First-principles data

| formula | symmetry | lab value | functional | formation energy [eV atom⁻¹] |
|---|---|---|---|---|
| intermetallic CoRhBi | No. 119 | - | r²SCAN+rVV10 | 0.3 |
| RuCaSb$_{2}$Te$_{6}$ | No. 6 | - | r²SCAN | -0.5 |
| molybdenum boride (Mo$_{7}$B$_{2}$) | No. 115 | - | r²SCAN | -0.2 |
| alpha-beryllium chloride | - | formation enthalpy = -494 kJ/mol (SiS2 type) | optB86b-vdW | -1.6 |
| bismuth aluminum oxide (BiAlO$_{3}$) | No. 19 | - | r²SCAN | -2.3 |
| TiMnSi | Pnma | - | r²SCAN | -0.7 |
| AsF (arsenic monofluoride) | No. 144 | - | r²SCAN+rVV10 | -1.3 |
| CsNiO2 | P41212 | - | HSE06 | -1.2 |